According to DFT (PBEsol), the δ′-dititanium nitride (001) surface (8.8 Å thin film) has a DOS within ~0.2 eV of EF of 0.557 states/eV per atom.

According to DFT (PBE), the hexagonal RuMoP (10-10) surface [P-62m] (5.2 Å thin film) has a mean NN distance of 2.385 Å, a slab thickness d between the centres of the outermost atoms of 3.752 Å and a separation of the closest pair of atoms of 2.304 Å.